TaNCl₄ adsorbed on the N-terminated (101̄1) surface of ε-TaN was studied in rev-vdW-DF2 (remark: some starts fell apart, so it may be short-lived), where its net Bader charge on the adsorbate equals -1.40 e, its work function change on adsorption (one adsorbate per 1.12 nm²) equals 0.38 eV and its highest harmonic wavenumber of the adsorbate equals 840 cm-1.